alpha′-NaV<sub>2</sub>O<sub>5</sub>, P = 12 GPa
functional: PBE0
largest atomic spin magnetic moment: 0.604 Bohr magnetons